First-principles data

Calculations on non-crystalline Si24.3B8.7Zr1.7O65.2 with r2SCAN+rVV10 (remark: a learned potential made the glass) yield a harmonic specific heat at 100 K of 0.270 J/g·K, a harmonic specific heat at 150 K of 0.413 J/g·K, a harmonic specific heat at 200 K of 0.536 J/g·K, a harmonic specific heat at 250 K of 0.640 J/g·K, a harmonic specific heat at room temperature of 0.729 J/g·K and a harmonic specific heat at 400 K of 0.869 J/g·K.
Calculations on non-crystalline Zr22.3Si11O66.7 with r2SCAN+rVV10 (remark: a learned potential made the glass) yield a harmonic specific heat at 500 K of 0.626 J/g·K and a harmonic specific heat at 600 K of 0.654 J/g·K.
With r2SCAN+rVV10, we obtain for amorphous Al67Ba33 oxide (remark: a learned potential made the glass) a harmonic specific heat at 500 K of 0.592 J/g·K and a harmonic specific heat at 600 K of 0.617 J/g·K.
With r2SCAN+rVV10, we obtain for non-crystalline Si0.722N0.278:H (10 at.% H, mass density 2.596 g cm⁻³) (remark: a learned potential made the glass) a harmonic specific heat at 100 K of 0.243 J/g·K, a harmonic specific heat at 150 K of 0.406 J/g·K, a harmonic specific heat at 200 K of 0.543 J/g·K, a harmonic specific heat at 250 K of 0.652 J/g·K, a harmonic specific heat at room temperature of 0.737 J/g·K and a harmonic specific heat at 400 K of 0.855 J/g·K.
Calculations on non-crystalline (Ti0.85Hf0.15)O2 with r2SCAN+rVV10 (remark: a learned potential made the glass) yield a harmonic specific heat at 500 K of 0.660 J/g·K and a harmonic specific heat at 600 K of 0.685 J/g·K.
With r2SCAN+rVV10, we obtain for non-crystalline B21.3Ca8Si7.2Al3.6O59.8 (remark: a learned potential made the glass) a harmonic specific heat at 100 K of 0.311 J/g·K, a harmonic specific heat at 150 K of 0.468 J/g·K, a harmonic specific heat at 200 K of 0.600 J/g·K, a harmonic specific heat at 250 K of 0.711 J/g·K, a harmonic specific heat at room temperature of 0.804 J/g·K and a harmonic specific heat at 400 K of 0.950 J/g·K.
Calculations on amorphous molybdenum-aluminum-boron (46 at.% Mo, 20 at.% Al and 34 at.% B) with r²SCAN (remark: a learned potential made the glass) yield a harmonic specific heat at 100 K of 0.170 J/g·K, a harmonic specific heat at 150 K of 0.252 J/g·K, a harmonic specific heat at 200 K of 0.308 J/g·K, a harmonic specific heat at 250 K of 0.348 J/g·K, a harmonic specific heat at room temperature of 0.375 J/g·K and a harmonic specific heat at 400 K of 0.409 J/g·K.
Calculations on a-W5Ir4Ta with r²SCAN (remark: a learned potential made the glass) yield a harmonic specific heat at 100 K of 0.0979 J/g·K, a harmonic specific heat at 150 K of 0.115 J/g·K, a harmonic specific heat at 200 K of 0.123 J/g·K, a harmonic specific heat at 250 K of 0.126 J/g·K, a harmonic specific heat at room temperature of 0.128 J/g·K and a harmonic specific heat at 400 K of 0.131 J/g·K.
With r2SCAN+rVV10, we obtain for amorphous Sb14Si10Te61Se15 (remark: a learned potential made the glass) a harmonic specific heat at 100 K of 0.177 J/g·K, a harmonic specific heat at 150 K of 0.198 J/g·K, a harmonic specific heat at 200 K of 0.208 J/g·K, a harmonic specific heat at 250 K of 0.214 J/g·K, a harmonic specific heat at room temperature of 0.218 J/g·K and a harmonic specific heat at 400 K of 0.222 J/g·K.
With r2SCAN+rVV10, we obtain for non-crystalline Ta17.9Hf5.5Zr5.5Si1.5O69.7 (remark: a learned potential made the glass) a harmonic specific heat at 500 K of 0.373 J/g·K and a harmonic specific heat at 600 K of 0.387 J/g·K.
With r²SCAN, we obtain for non-crystalline copper-nitrogen (68 at.% Cu and 32 at.% N) (remark: a learned potential made the glass) a harmonic specific heat at 500 K of 0.483 J/g·K and a harmonic specific heat at 600 K of 0.494 J/g·K.
Calculations on non-crystalline antimony-tellurium (57 at.% Sb and 43 at.% Te) with r2SCAN+rVV10 (remark: a learned potential made the glass) yield a harmonic specific heat at 500 K of 0.199 J/g·K and a harmonic specific heat at 600 K of 0.200 J/g·K.
Calculations on non-crystalline Sn19.3Hf7.9Al7.3O65.5 with r2SCAN+rVV10 (remark: a learned potential made the glass) yield a harmonic specific heat at 500 K of 0.443 J/g·K and a harmonic specific heat at 600 K of 0.459 J/g·K.
With r2SCAN+rVV10, we obtain for non-crystalline B0.5N0.5:H (24 at.% H, mass density 3.210 g cm⁻³) (remark: a learned potential made the glass; the glass is under strong stress) a harmonic specific heat at 500 K of 1.38 J/g·K and a harmonic specific heat at 600 K of 1.60 J/g·K.
Calculations on amorphous Fe52P25Co23 with r²SCAN (remark: a learned potential made the glass) yield a harmonic specific heat at 100 K of 0.246 J/g·K, a harmonic specific heat at 150 K of 0.341 J/g·K, a harmonic specific heat at 200 K of 0.394 J/g·K, a harmonic specific heat at 250 K of 0.425 J/g·K, a harmonic specific heat at room temperature of 0.444 J/g·K and a harmonic specific heat at 400 K of 0.465 J/g·K.
With r2SCAN+rVV10, we obtain for non-crystalline Hf31.9Al3.5O55.5N9 (remark: a learned potential made the glass) a harmonic specific heat at 100 K of 0.116 J/g·K, a harmonic specific heat at 150 K of 0.171 J/g·K, a harmonic specific heat at 200 K of 0.215 J/g·K, a harmonic specific heat at 250 K of 0.249 J/g·K, a harmonic specific heat at room temperature of 0.274 J/g·K and a harmonic specific heat at 400 K of 0.307 J/g·K.